DFT results

With vdW-DF2, we obtain for SnBiSe3 (space group R-3, No. 148) ((0001)-plane biaxial strain: +1.6%) an elastic strain energy of 3.264 meV/atom and a half-trace of the in-plane stress tensor (compression negative) of 0.972 GPa.